Simulation summary

HSE06 gives Ge$_{7}$S$_{3}$SeTe$_{3}$ in P1 a calculated largest gap near E$_{F}$ of 0.303 eV and a calculated energy gap between occupied and unoccupied states of 0.303 eV. HSE06 gives CsCrSe2 in R-3m a calculated largest gap near E$_{F}$ of 1.753 eV, a calculated energy gap between occupied and unoccupied states of 1.753 eV and a largest on-site spin moment of 3.252 Bohr magnetons. B3PW91 gives Au substituting for Cd in CdHg3S4 in Pmn21 (1 in 4) (remark: doubtful: the run may have ended in a false, metastable or unconverged electronic or spin state) a calculated largest gap near E$_{F}$ of 0.275 eV, a calculated energy gap between occupied and unoccupied states of 0.275 eV, a total magnetic moment per cell of 3 Bohr magnetons and a largest on-site spin moment of 0.301 Bohr magnetons. B3PW91 predicts that substitutional Be on the Si site (site 2 of 2) in coesite (SiO$_{2}$) in C2/c (1 in 8) has a calculated largest gap near E$_{F}$ of 5.285 eV, a calculated energy gap between occupied and unoccupied states of 2.427 eV, a total magnetic moment per cell of 2 Bohr magnetons and a largest on-site spin moment of 0.455 Bohr magnetons. Experiment gives undoped SiO2 (phase not stated) a band gap of 8.8 eV. HISS predicts that substitutional Pb on the In site (site 1 of 4) in In$_{4}$Al$_{3}$As$_{6}$Sb in Cm (1 in 12) has a calculated largest gap near E$_{F}$ of 0.476 eV and a calculated energy gap between occupied and unoccupied states of 0.000 eV. HSE06 predicts that a neutral Al-on-In antisite in ScInAlN$_{3}$ in C2/c (36-atom cell) has a calculated largest gap near E$_{F}$ of 3.164 eV and a calculated energy gap between occupied and unoccupied states of 3.164 eV. MS1 gives Cd$_{4}$HgZn$_{3}$Se$_{8}$ in P3m1 a calculated largest gap near E$_{F}$ of 0.491 eV and a calculated energy gap between occupied and unoccupied states of 0.491 eV. HSE06 gives InGa$_{3}$As$_{4}$ in Pmm2 a calculated largest gap near E$_{F}$ of 0.943 eV and a calculated energy gap between occupied and unoccupied states of 0.943 eV. In experiments on In0.25Ga0.75As (alloy, F-43m), the band gap is 1.18 eV (film, strained on GaAs, optical measurement). HSE06 gives substitutional P on the Sb site (next to 4 Al) in GaAl$_{4}$As$_{2}$Sb$_{3}$ in Cm (1 in 18) a calculated largest gap near E$_{F}$ of 1.437 eV and a calculated energy gap between occupied and unoccupied states of 1.437 eV. HISS predicts that substitutional Al on the Pt site (next to 6 S) in a sheet of Pt$_{3}$SeS$_{5}$ (1 in 9) has a calculated largest gap near E$_{F}$ of 1.851 eV, a calculated energy gap between occupied and unoccupied states of 0.835 eV, a total magnetic moment per cell of 1 Bohr magnetons and a largest on-site spin moment of 0.452 Bohr magnetons. HSE06 gives a neutral F vacancy (site 2 of 2) in CsRb2BiF6 in R3 (40-atom cell) a calculated largest gap near E$_{F}$ of 3.250 eV, a calculated energy gap between occupied and unoccupied states of 1.701 eV, a total magnetic moment per cell of 1 Bohr magnetons and a largest on-site spin moment of 0.172 Bohr magnetons. RS-DDH predicts that the neutral S vacancy (4-fold site) in CaSn$_{2}$S$_{5}$ in Pmmn (32-atom cell) has a calculated largest gap near E$_{F}$ of 2.251 eV and a calculated energy gap between occupied and unoccupied states of 2.251 eV.